First-principles data

FeCoSb6 (C2/m, monoclinic)
functional: r2SCAN meta-GGA
Fe 3d contribution to N(E_F) in states per eV per Fe atom: 0.19
Co 3d contribution to N(E_F) in states per eV per Co atom: 0.035
Sb 5s contribution to N(E_F) in states per eV per Sb atom: 0.002
Sb 5p contribution to N(E_F) in states per eV per Sb atom: 0.026

Nb3WCr8 (P3m1, trigonal)
functional: r2SCAN meta-GGA
Nb 4d contribution to N(E_F) in states per eV per Nb atom: 0.72
W 5d contribution to N(E_F) in states per eV per W atom: 0.90
Cr 3d contribution to N(E_F) in states per eV per Cr atom: 0.96

TaNb2Ga (P4/mmm, tetragonal)
functional: r2SCAN meta-GGA
Ta 5d contribution to N(E_F) in states per eV per Ta atom: 0.34
Nb 4d contribution to N(E_F) in states per eV per Nb atom: 0.53
Ga 4s contribution to N(E_F) in states per eV per Ga atom: 0.017
Ga 4p contribution to N(E_F) in states per eV per Ga atom: 0.089

Rh5Ir2Pt (I4/mmm, tetragonal)
functional: r2SCAN meta-GGA
Rh 4d contribution to N(E_F) in states per eV per Rh atom: 1.16
Ir 5d contribution to N(E_F) in states per eV per Ir atom: 0.93
Pt 5d contribution to N(E_F) in states per eV per Pt atom: 0.80

In4GaSn4 (P2/m, monoclinic)
functional: r2SCAN meta-GGA
In 5s contribution to N(E_F) in states per eV per In atom: 0.083
In 5p contribution to N(E_F) in states per eV per In atom: 0.38
Ga 4s contribution to N(E_F) in states per eV per Ga atom: 0.096
Ga 4p contribution to N(E_F) in states per eV per Ga atom: 0.37
Sn 5s contribution to N(E_F) in states per eV per Sn atom: 0.063
Sn 5p contribution to N(E_F) in states per eV per Sn atom: 0.48

CuFeCrS4 (P4122, tetragonal)
functional: r2SCAN meta-GGA
Cu 3d contribution to N(E_F) in states per eV per Cu atom: 0.064
Fe 3d contribution to N(E_F) in states per eV per Fe atom: 0.37
Cr 3d contribution to N(E_F) in states per eV per Cr atom: 0.053
S 3p contribution to N(E_F) in states per eV per S atom: 0.062

Ti5Si2P (I4/mcm, tetragonal)
functional: r2SCAN meta-GGA
Ti 3d contribution to N(E_F) in states per eV per Ti atom: 1.05
Si 3p contribution to N(E_F) in states per eV per Si atom: 0.14
P 3p contribution to N(E_F) in states per eV per P atom: 0.055

Mg5NbRh6 (Cmmm, orthorhombic)
functional: r2SCAN meta-GGA
Nb 4d contribution to N(E_F) in states per eV per Nb atom: 0.54
Rh 4d contribution to N(E_F) in states per eV per Rh atom: 0.42

ScGe3 (Pm-3m, cubic)
functional: r2SCAN meta-GGA
Sc 3d contribution to N(E_F) in states per eV per Sc atom: 0.63
Ge 4s contribution to N(E_F) in states per eV per Ge atom: 0.10
Ge 4p contribution to N(E_F) in states per eV per Ge atom: 0.38

TaNiSe5 (Cmcm, orthorhombic)
functional: r2SCAN+rVV10
Ni 3d contribution to N(E_F) in states per eV per Ni atom: 0.18
Ta 5d contribution to N(E_F) in states per eV per Ta atom: 0.11
Se 4p contribution to N(E_F) in states per eV per Se atom: 0.23

CuMnTe4 (P21/c, monoclinic)
functional: r2SCAN+rVV10
Cu 3d contribution to N(E_F) in states per eV per Cu atom: 0.28
Mn 3d contribution to N(E_F) in states per eV per Mn atom: 0.18
Te 5s contribution to N(E_F) in states per eV per Te atom: 0.007
Te 5p contribution to N(E_F) in states per eV per Te atom: 0.36

V4AlGeC2 (P-6m2, hexagonal)
functional: r2SCAN meta-GGA
V 3d contribution to N(E_F) in states per eV per V atom: 0.74
Al 3p contribution to N(E_F) in states per eV per Al atom: 0.066
Ge 4s contribution to N(E_F) in states per eV per Ge atom: 0.003
Ge 4p contribution to N(E_F) in states per eV per Ge atom: 0.17
C 2p contribution to N(E_F) in states per eV per C atom: 0.035

Ac2PuN4 (I4/mmm, tetragonal)
functional: r2SCAN meta-GGA
Ac 6d contribution to N(E_F) in states per eV per Ac atom: 0.056
Ac 5f contribution to N(E_F) in states per eV per Ac atom: 0.013
Pu 6d contribution to N(E_F) in states per eV per Pu atom: 0.032
Pu 5f contribution to N(E_F) in states per eV per Pu atom: 1.43
N 2p contribution to N(E_F) in states per eV per N atom: 0.069

NiRh2Ir3 (C2/c, monoclinic)
functional: r2SCAN meta-GGA
Ni 3d contribution to N(E_F) in states per eV per Ni atom: 1.27
Rh 4d contribution to N(E_F) in states per eV per Rh atom: 1.17
Ir 5d contribution to N(E_F) in states per eV per Ir atom: 0.99

ZrRuIr2 (P4/mmm, tetragonal)
functional: r2SCAN meta-GGA
Zr 4d contribution to N(E_F) in states per eV per Zr atom: 0.61
Ru 4d contribution to N(E_F) in states per eV per Ru atom: 1.33
Ir 5d contribution to N(E_F) in states per eV per Ir atom: 0.76

ScZrRhCu (F-43m)
functional: r2SCAN meta-GGA
Sc 3d contribution to N(E_F) in states per eV per Sc atom: 0.56
Zr 4d contribution to N(E_F) in states per eV per Zr atom: 1.20
Rh 4d contribution to N(E_F) in states per eV per Rh atom: 0.35
Cu 3d contribution to N(E_F) in states per eV per Cu atom: 0.15